Formula & Case & Functional & Remark & C_Q (e²qQ/h) of ⁷¹Ga [MHz] \\
\hline
amorphous indium gallium oxide with an atomic In:Ga ratio of 2:1 & Ga atom (bonded to 4 O at 1.79 to 1.89 Å), no defects, quench #3 & HSE06 on r2SCAN geometries & such values missed their lab check; a learned potential made the glass & -23.5 \\